zinc-blende gallium antimonide, interstitial manganese (Mn(i)) diffusion, singly positive, unpaired electrons: 4 / DFT (r2SCAN) / migration barrier (in all three dimensions): 0.19 eV
aluminum sulfide (I4_1/amd, tetragonal), V(Al) defect, atomic position 8e: 0, 0.25, 0.2 / r²SCAN with HSE06 band edges (remark: further charges may be stable) / emission width at 300 K (electron capture at charge -2): 0.54 eV
NiIr(112) (I4_1/amd, tetragonal), NiIr termination above NiIr / DFT (r2SCAN) / tensile surface stress averaged over directions: 3.3 N/m
CdIn4P4Se (R3m) / r²SCAN+rVV10 / volume: 26.0 Å³/atom
BaAl2Te4(100) (P4/nbm, tetragonal), 2 Te termination above BaAl2, from the bulk band edges / hybrid DFT (HSE06) / electron affinity: 3.66 eV
RbIn5S8 (C2/m, monoclinic), V(In) defect, 4i site at (0.15, 0, 0.42) / r²SCAN with HSE06 band edges (remark: further charges may be stable) / transition level above valence band (+3/+1): 0.81 eV / transition level below conduction band (+3/+1): 1.52 eV / transition level above valence band (+1/-3): 1.44 eV / transition level below conduction band (+1/-3): 0.89 eV
LiSrBO3(010) (P2_1/c, monoclinic), O termination above Li / DFT (r2SCAN) / outer atoms move out from slab middle (O): -0.14 Å
La3Au3Bi4 (I-43d, cubic), Au(i) defect / DD-RSH-CAM / transition level above valence band (+1/0): 0.57 eV / transition level below conduction band (+1/0): 0.00 eV